Relaxed structures from a DFT study of interstitial O near the interface of orthorhombic Hf0.5Zr0.5O2(100) on amorphous SiO2

They can include metastable forms and reference structures, such as a clean host or a free molecule. Learned potentials proposed many of the starting structures, and made any amorphous part.

A periodic cell (Hf25O175Si37Zr25), relaxed in r2SCAN:
262
Lattice="11.3069 0 0 0.0483 11.343 0 0 0 25.8547" pbc="T T T"
O 11.179 10.268 0.007
O 6.723 1.058 0.149
O 2.859 6.007 0.153
O 4.925 7.653 0.218
O 7.246 8.835 0.244
O 9.297 1.877 0.279
O 0.326 6.772 0.304
O 4.859 4.104 0.391
O 2.434 10.921 0.361
Zr 2.413 1.836 0.938
Zr 9.104 4.112 0.934
Hf 1.08 4.968 0.94
Hf 3.537 9.3 1.063
Zr 11.284 8.603 1.166
Hf 5.897 2.768 1.347
Zr 4.632 5.834 1.278
Zr 6.824 10.688 1.269
Hf 10.459 0.602 1.422
Hf 8.218 7.39 1.384
O 8.791 10.726 1.724
O 4.243 1.578 1.767
O 10.908 3.671 1.812
O 6.585 6.183 1.837
O 1.846 8.431 1.871
O 0.932 1.075 2.447
O 7.681 3.305 2.416
O 2.019 3.398 2.431
O 5.316 10.07 2.407
O 9.906 7.914 2.54
O 3.2 5.571 2.647
O 8.887 5.597 2.566
O 4.15 7.905 2.648
O 6.473 1.01 2.733
O 11.03 10.224 2.668
O 0.693 6.102 2.918
O 5.281 4.011 2.992
O 7.477 8.658 2.957
O 3.004 10.701 3.008
O 9.778 1.602 3.097
Zr 4.591 0.493 3.613
Zr 0.253 2.838 3.606
Zr 7.052 5.1 3.635
Zr 2.413 7.313 3.61
Zr 9.263 9.684 3.707
Hf 7.941 1.8 4.007
Hf 3.42 4.063 4.004
Hf 10.298 6.287 3.997
Hf 5.64 8.575 3.954
Hf 1.249 10.868 3.969
O 3.483 1.968 4.444
O 5.811 6.514 4.449
O 10.322 4.225 4.499
O 1.23 8.78 4.482
O 8.078 11.083 4.511
O 0.498 1.266 5.022
O 7.285 3.541 5.048
O 9.561 8.077 5.041
O 5.053 10.322 5.034
O 2.743 5.794 5.105
O 1.669 3.536 5.219
O 8.463 5.814 5.204
O 3.931 8.064 5.249
O 6.171 1.278 5.322
O 10.703 10.37 5.26
O 9.157 1.998 5.744
O 4.675 4.23 5.701
O 0.178 6.507 5.698
O 6.951 8.793 5.667
O 2.467 11.06 5.701
Zr 2.3 1.782 6.279
Zr 9.099 4.067 6.288
Zr 4.57 6.325 6.271
Zr 0.063 8.617 6.259
Zr 6.845 10.875 6.283
Hf 10.354 0.62 6.603
Hf 1.353 5.113 6.638
Hf 8.118 7.407 6.577
Hf 3.645 9.66 6.609
Hf 5.849 2.859 6.653
O 6.429 6.21 7.089
O 1.917 8.537 7.112
O 4.132 1.714 7.18
O 10.938 3.957 7.151
O 8.672 10.815 7.16
O 0.816 1.112 7.592
O 9.886 7.937 7.631
O 7.615 3.413 7.709
O 3.133 5.633 7.668
O 5.407 10.209 7.68
O 8.781 5.671 7.835
O 11.027 10.202 7.824
O 1.977 3.376 7.925
O 4.271 7.955 7.85
O 6.515 1.139 7.974
O 0.739 6.253 8.323
O 7.512 8.54 8.316
O 3.052 10.8 8.349
O 9.748 1.749 8.411
O 5.233 3.943 8.405
Zr 6.947 5.193 8.903
Zr 2.485 7.399 8.853
Zr 9.211 9.733 8.889
Zr 4.732 0.614 8.968
Zr 0.159 2.879 8.953
Hf 1.205 10.841 9.131
Hf 10.202 6.425 9.179
Hf 3.42 4.007 9.328
Hf 5.711 8.674 9.276
Hf 7.913 1.914 9.353
O 5.695 6.585 9.664
O 1.239 8.775 9.662
O 10.321 4.372 9.838
O 3.503 1.951 9.935
O 8.288 11.27 9.961
O 0.587 1.211 10.109
O 2.726 5.79 10.23
O 9.6 8.154 10.23
O 5.04 10.402 10.311
O 7.286 3.687 10.408
O 8.41 5.976 10.397
O 10.718 10.371 10.369
O 3.876 8.135 10.505
O 6.162 1.42 10.624
O 1.592 3.529 10.621
O 6.999 8.945 10.925
O 0.055 6.597 10.996
O 9.153 2.212 11.138
O 4.642 4.242 11.056
O 2.288 10.877 11.065
Zr 4.475 6.323 11.438
Zr 2.178 1.573 11.518
Zr 9.007 4.277 11.504
Zr 0.161 8.693 11.461
Hf 9.986 0.424 11.657
Zr 6.695 10.985 11.734
Hf 1.209 5.249 11.825
Hf 8.233 7.57 11.823
Hf 3.494 9.513 12.028
O 6.404 6.369 12.139
Hf 5.863 2.977 12.206
O 1.87 8.408 12.361
O 10.849 4.006 12.515
O 0.266 1.498 12.616
O 8.452 11.132 12.592
O 2.962 5.847 12.792
O 3.497 1.116 12.928
O 9.881 8.217 12.876
O 8.772 5.815 13.002
O 5.103 10.374 13.026
O 10.959 10.375 12.954
O 4.617 7.73 13.129
O 5.992 1.195 13.155
O 1.878 3.322 13.282
O 7.441 3.805 13.257
Si 0.271 2.888 13.415
Si 6.105 7.249 13.547
O 7.279 8.312 13.51
O 4.54 3.534 13.621
O 0.759 5.939 13.73
Si 4.641 0.419 13.946
Si 10.3 9.324 14.008
O 2.697 9.967 14.105
Si 7.804 5.165 14.161
Si 2.24 6.179 14.276
Si 3.146 3.567 14.4
O 6.48 6.046 14.609
O 0.297 8.761 14.783
O 11.028 2.718 14.874
O 3.568 10.833 14.945
O 2.557 7.512 15.122
O 9.192 9.632 15.142
O 2.83 4.957 15.158
Si 1.843 8.95 15.165
O 5.054 1.038 15.467
O 2.891 2.417 15.506
O 8.677 5.013 15.511
O 0.315 0.314 15.972
Si 11.027 1.794 16.197
Si 4.174 2.011 16.415
O 9.538 7.379 16.429
O 9.465 1.64 16.583
Si 9.22 8.961 16.636
O 4.97 3.428 16.659
Si 9.412 5.798 16.738
O 1.785 9.58 16.657
O 10.807 5.029 17.045
Si 0.552 10.524 17.137
O 0.521 2.633 17.321
O 7.462 3.183 17.324
O 10.47 9.694 17.391
O 7.809 9.149 17.456
Si 8.652 2.244 17.84
Si 6.034 3.733 17.828
O 3.726 1.51 17.901
Si 11.077 3.828 18.118
O 8.667 5.647 18.152
O 6.131 5.295 18.263
O 0.906 11.328 18.494
O 8.029 1.012 18.662
O 9.71 3.141 18.696
Si 7.101 8.951 18.933
O 5.609 2.842 19.112
Si 7.406 5.892 19.102
O 5.476 9.031 19.174
O 0.675 4.336 19.328
Si 4.306 1.918 19.37
O 7.425 7.458 19.432
O 1.257 6.917 19.678
O 7.758 10.053 19.914
Si 8.439 0.144 19.955
Si 0.313 10.974 19.959
O 10.065 11.301 20.006
O 4.765 0.581 20.13
O 0.532 9.394 20.092
O 3.334 2.698 20.427
Si 1.16 5.449 20.363
O 3.073 8.734 20.388
O 7.531 5.095 20.496
Si 1.535 8.249 20.567
Si 4.681 8.789 20.591
O 2.628 5.13 20.927
O 0.97 0.467 21.129
O 5.09 4.447 21.23
O 8.025 0.975 21.252
O 5.177 7.442 21.348
Si 3.586 3.958 21.448
O 0.172 5.527 21.65
Si 4.703 0.173 21.699
Si 6.596 4.654 21.739
O 5.056 9.941 21.669
O 1.072 7.942 22.095
O 3.267 0.435 22.333
O 7.184 3.279 22.321
Si 7.244 1.68 22.439
Si 1.698 0.674 22.542
O 5.77 1.031 22.557
Si 0.446 6.621 22.821
O 6.511 5.809 22.877
Si 5.451 7.039 22.897
O 3.387 3.708 23.044
O 1.409 2.154 23.133
O 4.074 6.685 23.651
O 10.39 6.77 23.67
O 6.139 8.257 23.736
O 1.238 10.938 23.653
O 8.103 1.393 23.785
O 1.602 6.201 23.853
Si 2.516 2.864 24.125
Si 2.808 6.946 24.66
O 3.31 1.734 24.949
O 2.634 8.476 25.157
Si 5.859 8.687 25.25
Si 1.133 11.103 25.241
Si 7.92 1.897 25.281
Si 10.178 6.438 25.258
O 1.869 3.584 25.482
O 10.675 4.788 25.509
O 7.425 3.399 25.633
O 5.19 10.111 25.641
O 0.582 1.227 25.769
O 8.63 5.892 25.802
O 9.67 7.985 25.842

A periodic cell (Hf25O175Si37Zr25, charge +2), relaxed in HSE06:
262
Lattice="11.3069 0 0 0.0483 11.343 0 0 0 25.8547" pbc="T T T"
O 9.693 7.982 0.019
O 11.201 10.265 0.072
O 6.75 1.067 0.177
O 2.877 6.007 0.154
O 4.955 7.661 0.237
O 9.318 1.876 0.272
O 0.345 6.777 0.318
O 7.272 8.848 0.271
O 4.907 4.132 0.412
O 2.459 10.928 0.382
Zr 2.433 1.835 0.944
Zr 9.126 4.114 0.937
Hf 1.099 4.969 0.928
Hf 3.563 9.291 1.039
Zr 11.302 8.589 1.194
Zr 4.654 5.848 1.273
Zr 6.843 10.697 1.275
Hf 10.472 0.605 1.436
Hf 5.932 2.782 1.356
Hf 8.238 7.397 1.402
O 4.258 1.62 1.797
O 10.92 3.714 1.846
O 8.799 10.746 1.769
O 6.592 6.21 1.876
O 1.866 8.468 1.9
O 7.704 3.335 2.431
O 2.035 3.415 2.448
O 5.347 10.107 2.426
O 0.942 1.098 2.467
O 8.899 5.615 2.595
O 9.919 7.936 2.564
O 3.236 5.602 2.657
O 4.169 7.941 2.667
O 11.044 10.233 2.701
O 6.498 1.034 2.751
O 0.727 6.161 2.942
O 5.315 4.04 3.014
O 7.506 8.684 2.984
O 3.034 10.761 3.044
O 9.808 1.638 3.111
Zr 4.61 0.521 3.604
Zr 0.277 2.856 3.599
Zr 7.068 5.125 3.634
Zr 2.436 7.336 3.599
Zr 9.277 9.704 3.709
Hf 7.968 1.827 4.008
Hf 3.449 4.088 4
Hf 10.324 6.309 4.002
Hf 5.664 8.605 3.959
Hf 1.274 10.893 3.975
O 3.536 2.003 4.484
O 10.376 4.259 4.534
O 5.856 6.552 4.487
O 1.29 8.81 4.528
O 8.13 11.12 4.548
O 0.539 1.296 5.035
O 7.33 3.575 5.061
O 2.783 5.827 5.115
O 9.602 8.106 5.06
O 5.094 10.362 5.053
O 1.705 3.563 5.234
O 8.497 5.839 5.226
O 6.218 1.314 5.345
O 3.972 8.094 5.279
O 10.734 10.392 5.279
O 4.716 4.283 5.713
O 0.212 6.553 5.72
O 6.996 8.844 5.689
O 2.503 11.106 5.72
O 9.202 2.047 5.758
Zr 0.101 8.645 6.248
Zr 2.339 1.812 6.262
Zr 9.143 4.099 6.276
Zr 4.608 6.354 6.257
Zr 6.883 10.908 6.266
Hf 10.396 0.654 6.587
Hf 5.897 2.91 6.641
Hf 1.39 5.149 6.628
Hf 8.16 7.438 6.567
Hf 3.685 9.699 6.607
O 6.458 6.276 7.123
O 4.168 1.787 7.214
O 10.969 4.019 7.188
O 1.932 8.628 7.185
O 8.697 10.879 7.201
O 0.849 1.158 7.591
O 7.657 3.47 7.719
O 3.163 5.69 7.682
O 9.917 7.989 7.655
O 5.452 10.26 7.702
O 11.058 10.234 7.831
O 2.016 3.423 7.936
O 8.82 5.719 7.852
O 4.291 8.009 7.877
O 6.55 1.193 7.978
O 0.784 6.32 8.337
O 7.566 8.587 8.34
O 3.115 10.882 8.342
O 9.805 1.803 8.427
O 5.287 4.018 8.413
Zr 2.508 7.444 8.85
Zr 9.252 9.772 8.848
Zr 4.766 0.69 8.92
Zr 0.205 2.929 8.93
Zr 6.978 5.257 8.891
Hf 1.261 10.883 9.095
Hf 10.245 6.458 9.178
Hf 5.761 8.706 9.248
Hf 7.963 1.969 9.319
Hf 3.464 4.09 9.309
O 5.746 6.663 9.693
O 1.322 8.828 9.785
O 10.424 4.444 9.888
O 3.609 2.033 9.981
O 8.344 11.309 9.999
O 0.669 1.261 10.091
O 2.774 5.852 10.247
O 9.661 8.208 10.263
O 5.074 10.471 10.347
O 7.341 3.739 10.399
O 8.469 6.009 10.4
O 10.758 10.424 10.356
O 3.901 8.208 10.533
O 6.239 1.463 10.607
O 1.656 3.566 10.611
O 7.042 9.023 10.937
O 0.168 6.702 11.042
O 2.376 10.971 10.961
O 9.195 2.256 11.123
O 4.696 4.355 11.055
Zr 0.077 8.771 11.422
Zr 2.225 1.636 11.462
Zr 9.063 4.311 11.506
Zr 4.492 6.412 11.463
Hf 10.031 0.486 11.646
Zr 6.869 11.035 11.672
Hf 1.228 5.256 11.828
Hf 8.239 7.578 11.828
Hf 3.746 9.768 11.852
Hf 5.949 3.075 12.072
O 6.425 6.402 12.144
O 10.889 3.977 12.517
O 0.329 1.479 12.582
O 1.998 8.781 12.629
O 8.518 11.225 12.632
O 2.924 5.995 12.805
O 3.531 0.917 12.897
O 9.907 8.181 12.877
O 10.916 10.324 12.934
O 8.807 5.827 12.99
O 6.143 1.302 13.112
O 4.666 7.78 13.149
O 5.25 10.414 13.1
O 1.932 3.274 13.24
O 7.474 3.844 13.205
Si 0.317 2.858 13.407
O 2.135 10.012 13.383
O 4.543 3.39 13.52
O 7.327 8.313 13.512
Si 6.139 7.27 13.565
Si 4.86 0.552 13.77
O 0.769 5.835 13.768
Si 10.264 9.29 14.027
Si 7.835 5.178 14.147
Si 2.23 6.102 14.342
Si 3.199 3.479 14.363
O 6.509 6.051 14.6
O 2.688 9.78 14.638
O 0.23 8.722 14.848
O 11.1 2.623 14.854
O 2.941 4.876 15.108
O 9.13 9.603 15.119
O 4.787 0.676 15.386
O 2.89 2.328 15.449
O 2.386 7.333 15.374
O 8.694 4.985 15.489
Si 1.669 8.754 15.525
O 0.362 0.242 16.047
Si 11.094 1.749 16.214
Si 4.119 1.816 16.375
O 9.451 7.364 16.448
O 5.075 3.126 16.533
O 9.535 1.593 16.574
Si 9.073 8.938 16.622
Si 9.387 5.772 16.744
O 10.799 5.037 17.048
O 1.544 9.413 16.982
O 0.575 2.662 17.284
Si 0.356 10.506 17.283
O 7.502 3.004 17.354
O 7.632 9.117 17.37
O 10.249 9.721 17.428
Si 6.048 3.534 17.767
O 3.667 1.371 17.866
Si 8.741 2.137 17.869
Si 11.1 3.825 18.105
O 6.093 5.108 18.149
O 8.617 5.555 18.124
O 0.525 0.084 18.584
O 8.23 0.863 18.689
O 9.765 3.092 18.687
Si 6.979 8.888 18.871
O 5.55 2.697 19.049
Si 7.312 5.786 19.015
O 5.379 9.031 19.183
Si 4.228 1.825 19.35
O 0.677 4.337 19.322
O 7.251 7.36 19.261
O 1.266 6.896 19.689
O 7.707 9.927 19.861
O 0.594 9.383 20.006
Si 8.448 11.341 20.034
Si 0.212 10.929 20.087
O 4.66 0.514 20.154
O 3.276 2.662 20.372
O 7.453 5.058 20.439
Si 1.159 5.432 20.373
O 9.972 11.071 20.392
O 3.064 8.7 20.473
Si 1.526 8.227 20.574
Si 4.664 8.782 20.639
O 2.626 5.096 20.919
O 0.945 0.435 21.184
O 7.827 0.876 21.23
O 5.069 4.35 21.209
Si 3.556 3.899 21.418
O 5.202 7.443 21.371
Si 4.654 0.153 21.738
Si 6.567 4.609 21.71
O 0.181 5.514 21.665
O 5.054 9.933 21.715
O 0.987 7.962 22.081
O 7.192 3.249 22.288
O 3.225 0.396 22.387
Si 7.175 1.655 22.443
Si 1.664 0.638 22.595
O 5.68 1.066 22.589
Si 0.428 6.627 22.822
O 6.489 5.757 22.852
Si 5.475 7.018 22.907
O 3.349 3.655 23.014
O 1.374 2.113 23.191
O 4.098 6.693 23.673
O 10.384 6.754 23.69
O 1.212 10.9 23.702
O 8.061 1.379 23.779
O 1.608 6.249 23.846
O 6.192 8.21 23.764
Si 2.503 2.842 24.13
Si 2.824 6.951 24.661
O 3.314 1.742 24.978
O 2.665 8.474 25.182
Si 7.938 1.896 25.276
Si 10.193 6.44 25.276
Si 5.899 8.68 25.258
Si 1.144 11.094 25.281
O 1.875 3.576 25.494
O 10.688 4.794 25.532
O 7.457 3.397 25.65
O 5.227 10.103 25.651
O 0.601 1.218 25.806
O 8.652 5.893 25.841

A periodic cell (Hf25O175Si37Zr25, charge +1, net moment 1 μB), relaxed in HSE06:
262
Lattice="11.3069 0 0 0.0483 11.343 0 0 0 25.8547" pbc="T T T"
O 9.68 7.971 0.005
O 11.198 10.25 0.042
O 2.868 6 0.15
O 6.741 1.054 0.174
O 4.942 7.652 0.232
O 9.309 1.874 0.279
O 0.336 6.769 0.308
O 7.258 8.841 0.259
O 4.892 4.124 0.404
O 2.448 10.923 0.375
Zr 2.414 1.823 0.943
Zr 9.113 4.107 0.943
Hf 1.088 4.964 0.944
Hf 3.547 9.29 1.059
Zr 11.288 8.582 1.183
Zr 4.639 5.838 1.277
Zr 6.829 10.684 1.281
Hf 10.46 0.59 1.428
Hf 5.909 2.771 1.356
Hf 8.22 7.385 1.391
O 4.239 1.603 1.787
O 10.908 3.697 1.84
O 8.787 10.734 1.751
O 6.58 6.195 1.865
O 1.848 8.449 1.888
O 7.685 3.314 2.426
O 2.015 3.391 2.441
O 5.324 10.081 2.42
O 0.928 1.078 2.453
O 9.903 7.918 2.549
O 3.205 5.575 2.642
O 8.881 5.598 2.581
O 6.474 1.014 2.745
O 4.149 7.912 2.657
O 11.025 10.217 2.683
O 0.703 6.135 2.924
O 5.293 4.027 3.001
O 7.487 8.674 2.964
O 3.015 10.73 3.024
O 9.79 1.616 3.1
Zr 4.592 0.497 3.607
Zr 0.255 2.833 3.603
Zr 7.052 5.103 3.635
Zr 2.416 7.313 3.6
Zr 9.261 9.684 3.706
Hf 7.949 1.803 4.009
Hf 3.428 4.064 3.997
Hf 10.301 6.288 3.997
Hf 5.646 8.581 3.957
Hf 1.254 10.868 3.969
O 3.515 1.977 4.47
O 10.35 4.236 4.518
O 5.833 6.526 4.469
O 1.257 8.785 4.499
O 8.107 11.093 4.533
O 0.515 1.268 5.021
O 9.575 8.083 5.043
O 5.068 10.335 5.04
O 7.303 3.549 5.051
O 2.758 5.8 5.098
O 1.683 3.533 5.22
O 8.475 5.815 5.21
O 6.199 1.281 5.337
O 3.95 8.067 5.258
O 10.716 10.366 5.266
O 9.179 2.02 5.746
O 4.692 4.251 5.7
O 0.191 6.527 5.698
O 6.969 8.817 5.669
O 2.481 11.078 5.705
Zr 0.074 8.619 6.245
Zr 2.312 1.782 6.265
Zr 9.111 4.073 6.275
Zr 4.581 6.327 6.255
Zr 6.862 10.878 6.275
Hf 10.364 0.623 6.591
Hf 5.861 2.869 6.645
Hf 1.359 5.118 6.62
Hf 8.129 7.416 6.568
Hf 3.655 9.668 6.6
O 6.433 6.239 7.101
O 1.917 8.57 7.127
O 4.135 1.746 7.204
O 10.941 3.982 7.165
O 8.676 10.842 7.183
O 0.822 1.127 7.58
O 9.895 7.955 7.629
O 7.628 3.43 7.708
O 3.137 5.65 7.657
O 5.417 10.227 7.683
O 8.785 5.686 7.831
O 11.032 10.212 7.826
O 1.982 3.388 7.919
O 4.267 7.971 7.851
O 6.516 1.153 7.975
O 0.755 6.278 8.313
O 7.533 8.567 8.315
O 3.073 10.829 8.346
O 9.773 1.764 8.416
O 5.256 3.979 8.395
Zr 2.479 7.414 8.827
Zr 4.737 0.629 8.949
Zr 0.171 2.888 8.928
Zr 6.955 5.213 8.879
Zr 9.234 9.736 8.874
Hf 1.22 10.848 9.115
Hf 10.215 6.433 9.165
Hf 5.722 8.691 9.247
Hf 7.931 1.921 9.331
Hf 3.431 4.032 9.295
O 5.723 6.617 9.662
O 1.265 8.794 9.679
O 10.359 4.387 9.849
O 3.557 1.981 9.966
O 8.317 11.276 9.985
O 0.638 1.23 10.085
O 2.747 5.811 10.214
O 9.614 8.164 10.217
O 5.045 10.421 10.328
O 7.307 3.702 10.398
O 8.43 5.973 10.383
O 10.743 10.382 10.38
O 3.89 8.157 10.489
O 6.198 1.424 10.596
O 1.621 3.539 10.602
O 7.006 8.98 10.913
O 4.672 4.299 11.021
O 0.087 6.626 10.99
O 2.331 10.917 11.048
O 9.159 2.223 11.137
Zr 4.483 6.354 11.408
Zr 2.188 1.596 11.482
Zr 9.037 4.286 11.49
Zr 0.173 8.704 11.459
Hf 9.979 0.428 11.657
Zr 6.74 10.986 11.689
Hf 1.222 5.252 11.795
Hf 8.23 7.571 11.787
Hf 3.53 9.536 11.968
Hf 5.917 3.046 12.096
O 6.4 6.385 12.121
O 1.892 8.502 12.361
O 10.866 4.004 12.503
O 0.285 1.499 12.574
O 8.447 11.137 12.598
O 2.972 5.876 12.769
O 9.865 8.235 12.835
O 3.448 1.079 12.98
O 8.782 5.831 12.976
O 10.943 10.381 12.986
O 6.046 1.257 13.077
O 4.626 7.764 13.106
O 5.081 10.423 13.099
O 7.455 3.837 13.217
O 1.894 3.308 13.254
Si 0.286 2.879 13.389
O 4.549 3.482 13.542
Si 6.11 7.267 13.522
O 7.28 8.326 13.474
O 0.779 5.907 13.713
Si 4.747 0.553 13.827
Si 10.232 9.323 13.993
Si 7.811 5.189 14.134
Si 2.254 6.134 14.259
O 2.641 9.878 14.315
Si 3.179 3.532 14.351
O 6.483 6.066 14.58
O 11.048 2.671 14.84
O 0.193 8.691 14.795
O 3.277 10.766 15.023
O 2.887 4.924 15.114
O 9.125 9.62 15.124
O 2.493 7.447 15.18
Si 1.673 8.802 15.326
O 4.998 0.943 15.412
O 2.922 2.396 15.474
O 8.665 5.03 15.493
O 0.325 0.292 15.999
Si 11.046 1.788 16.188
Si 4.191 1.977 16.389
O 9.478 7.386 16.45
O 9.489 1.633 16.572
O 5.034 3.354 16.605
Si 9.12 8.961 16.625
Si 9.383 5.799 16.74
O 1.62 9.48 16.778
O 10.789 5.045 17.034
Si 0.429 10.525 17.199
O 0.54 2.664 17.279
O 7.488 3.134 17.34
O 7.7 9.144 17.416
O 10.332 9.731 17.398
Si 8.693 2.214 17.85
Si 6.055 3.683 17.811
O 3.745 1.47 17.867
Si 11.087 3.841 18.098
O 8.646 5.618 18.149
O 6.122 5.246 18.232
O 0.708 0.028 18.528
O 8.115 0.966 18.669
O 9.744 3.127 18.686
Si 7.034 8.936 18.911
O 5.598 2.805 19.085
Si 7.376 5.868 19.083
O 5.419 9.02 19.178
O 0.678 4.345 19.309
Si 4.293 1.895 19.353
O 7.37 7.439 19.375
O 1.263 6.902 19.681
O 7.706 10.026 19.886
Si 8.412 0.097 19.989
O 0.556 9.377 20.036
Si 0.265 10.946 20.017
O 4.731 0.566 20.131
O 10.017 11.193 20.174
O 3.32 2.691 20.39
Si 1.16 5.437 20.365
O 3.06 8.712 20.43
O 7.497 5.095 20.487
Si 1.523 8.232 20.57
Si 4.663 8.784 20.616
O 2.626 5.109 20.919
O 0.955 0.433 21.161
O 7.947 0.954 21.246
O 5.08 4.408 21.241
Si 3.572 3.93 21.437
O 5.184 7.449 21.368
Si 4.681 0.174 21.706
Si 6.583 4.644 21.741
O 0.179 5.515 21.654
O 5.043 9.947 21.678
O 1.011 7.95 22.082
O 3.248 0.432 22.342
O 7.189 3.276 22.318
Si 7.213 1.679 22.447
Si 1.682 0.65 22.57
O 5.732 1.051 22.561
Si 0.432 6.619 22.821
O 6.502 5.798 22.875
Si 5.46 7.038 22.91
O 3.351 3.673 23.027
O 1.382 2.123 23.165
O 4.085 6.691 23.666
O 10.384 6.745 23.682
O 1.24 10.909 23.68
O 8.077 1.388 23.789
O 1.607 6.234 23.843
O 6.156 8.247 23.753
Si 2.498 2.845 24.132
Si 2.816 6.948 24.665
O 3.301 1.733 24.966
O 2.654 8.472 25.176
Si 7.929 1.891 25.289
Si 10.185 6.428 25.272
Si 5.875 8.684 25.262
Si 1.142 11.087 25.264
O 1.864 3.569 25.494
O 10.679 4.785 25.532
O 7.441 3.391 25.652
O 5.207 10.104 25.66
O 0.588 1.208 25.787
O 8.641 5.882 25.828
